First-principles data

[PBE0-D3(BJ) on r²SCAN+rVV10 geometries] amorphous SiOCN with 11% H (modelled as Si40O40N18C10H14), reaction Si-O + H2 → Si-H + H-O of one molecule with one Si-O bond, at one 1.63 Å bond picked as typical, with the attacked Si bonded to 2 O, 1 N and 1 C, and the leaving O to 2 Si at an angle of 126° to the bond (remark: not checked against measurements; the glass is a bond-switching model): E(pre-reaction complex) − E(empty glass) − E(free molecule) = -0.16 eV
[scalar-relativistic MP2] neutral Rh atom interacting with a neutral Ba atom in vacuum, lowest electronic state obtained, classical binary collision, repulsive part of the potential only, energy in the centre-of-mass frame (remark: not checked against measurements; less sure, as one determinant describes the pair poorly; far from CCSD(T), as second order isn't enough): momentum-transfer cross section at 100 eV = 5.14 Å², momentum-transfer cross section at 300 eV = 3.48 Å², momentum-transfer cross section at 1000 eV = 2.01 Å²
[PBEsol ΔSCF on r²SCAN+rVV10 geometries] α-cristobalite SiO2(101) surface with 4.9 single silanol groups per nm², O atom (in C4H13HfN2O; bonded to H and Hf; accepting an H bond from O) of the adsorbed product of the step O-Hf(C5H5)(NMe2)2* + H2O → O-Hf(NMe2)2(OH)* + CpH (earlier: HfCp(NMe2)3 binds at O-H and loses NMe2 as HNMe2), θ = 0.61 nm⁻² (remark: its lab check passed, but had no case like this; the product may have lower forms): O 1s XPS binding energy referred to the vacuum level of the surface before adsorption and calibrated to a single measured peak = 537.53 eV, O 1s chemical shift referenced to the substrate's own O 1s line = -0.41 eV
[ωB97M-V//ωB97X-D3(BJ)] gaseous CH3CH2OSi(CH2CH2)(OCH2CH3)2 (remark: not checked against measurements): adiabatic ionization energy = 6.26 eV
[r²SCAN-D4/SMD//B3LYP-D4 with 12 explicit outer waters] aqueous half-reaction [Cu(C6H5N3)(H2O)5]²⁺ + e⁻ ⇌ [Cu(C6H5N3)(H2O)2]⁺ + 3 H2O, ligand, in any protonation state: benzotriazole (remark: the method's mean absolute error on like measurements is 0.30 V): standard electrode potential relative to the standard hydrogen electrode (SHE) = 0.33 V
[r²SCAN+rVV10] unsupported (101) nanosheet comprising 8 cationic layers of orthorhombic Pca21-HfO2, polar axis: c, cell area: 36 Å², adsorbed H2O: 3 per face, H⁺ moved from positive to negative face: 1 (remark: not checked against measurements): average bond length d_avg in cation layer 7 counted from the face on the positive side of the polarization = 2.133 Å, average bond length d_avg in cation layer 8 counted from the face on the positive side of the polarization = 2.111 Å
[RPBE//rev-vdW-DF2] scission of chemisorbed CH3O into adsorbed CH3 and adsorbed O on CsCl-type RuSi(110) with Ru/Si termination (remark: not checked against measurements): reaction energy relative to isolated adsorbed species, without coadsorbate interactions = 0.13 eV
[r²SCAN ΔSCF on r²SCAN+rVV10 geometries] bare Mo(110), C atom (bonded to 2 H, C and Si) of intact adsorbed Si(nPr)Cl3, coverage 0.89 per nm² (remark: its lab check passed, but had no case like this; at best metastable, as a reacted form is lower): C 1s BE (vs. EF, one-point calibration to experiment) = 284.86 eV
[CCSD(T)//ωB97X-D3(BJ)] gas-phase dissociative ionization e⁻ + c-C4H7F → C4H7 (SMILES [CH]1CCC1) + F⁺ + 2 e⁻, parent molecule: fluorocyclobutane: 0 K thermochemical limit for the reaction = 22.29 eV
[DD-r²SCAN] zinc blende boron arsenide, V_B, total magnetic moment 1 μB for q = -2 and 0 μB for q = -3: (2-/3-) level relative to the valence band maximum = 1.54 eV, (2-/3-) level's depth below the conduction band minimum = 0.34 eV
[rev-vdW-DF2] SiF2N(CH3)2* → N(CH3)2* + SiF2* on Si-terminated C54-TiSi2(111): N-Si separation at the saddle point for the dissociating bond = 3.02 Å, imaginary frequency of the transition state (magnitude, rigid slab) = 113 cm^-1, transition-state net Bader charge of the adsorbate = -0.86 e, ΔE_ZPE‡ for the forward reaction = -0.06 eV
[PBEsol on rescaled r²SCAN geometries] carbon [Fd-3m], cleavage along a (111) plane decorated with H interstitials, H coverage of the plane 18.24 atoms nm⁻² or 1 per primitive 1×1 cell, no net cell charge, cleavage through a 1.54 Å interlayer gap (remark: not checked against measurements; the guests by themselves already part the crystal): segregation energy per H atom from the bulk to the relaxed fracture surface (negative for an embrittler) = -3.79 eV, change in relaxed work of separation ΔW_sep/W_sep,0 relative to the pure crystal = -98.5 %, relaxed work of separation W_sep (both surfaces combined) = 0.168 J m-2